Simulation summary

Task: estimate the PBEsol result for Ba$_2$SrS$_3$ (P-3m1, No. 164).
Answer: total (electronic + ionic) dielectric constant 13.6

Q: What does r2SCAN give for Mg$_2$SiGePSb$_3$ (P1, No. 1) (remark: doubtful)?
A: The total (electronic + ionic) dielectric constant is 13.3.

Task: estimate the r2SCAN result for Mg$_2$HgZnS$_4$ (P3m1, No. 156) (2 GPa).
Answer: total (electronic + ionic) dielectric constant 9.0

Task: estimate the PBEsol result for ZrAuGa (F-43m) (remark: doubtful).
Answer: total (electronic + ionic) dielectric constant 24.8

Task: estimate the PBEsol result for K$_2$SeS (P6$_3$mc, No. 186) (ε$_{biax}$ = +4.5% in the (0001) plane) (remark: doubtful).
Answer: total (electronic + ionic) dielectric constant 8.9

Task: estimate the PBEsol result for Sr$_4$BaO$_5$ (I4/mmm, No. 139).
Answer: total (electronic + ionic) dielectric constant 39.9

Q: What does r2SCAN give for BaPb3O4 (I4mm) (+1.5% uniaxial strain along [100], other dimensions held)?
A: The total (electronic + ionic) dielectric constant is 16.9.

Task: estimate the r2SCAN result for LiAg3I4 (I-42m) (+3% biaxial strain in the (001) plane).
Answer: total (electronic + ionic) dielectric constant 6.2